| crystal | case | method | remark | result |
|---|---|---|---|---|
| c-elemental silicon | Si self-interstitial complexed with a substitutional Sn atom, net spin 0 μB at charge +2 and 1 μB at charge +1 | HSE06 | one charge is never the lowest (negative U); from an extrapolated curve; such barriers missed their lab check, and real ones can be far lower | Marcus activation energy for electron capture by the defect in charge state +2 0.04 eV; Marcus hole-capture barrier, q = +1 0.29 eV |
| monoclinic hafnium dioxide | S-for-O substitution, on the O site with 3 Hf neighbours at a mean 2.08 Å, net spin 1 μB at charge +3 and 0 μB at charge +2 | r2SCAN | it has rearranged away from the named sites; one charge is never the lowest (negative U); from an extrapolated curve; such barriers missed their lab check, and real ones can be far lower | Marcus activation energy for electron capture by the defect in charge state +3 2.46 eV |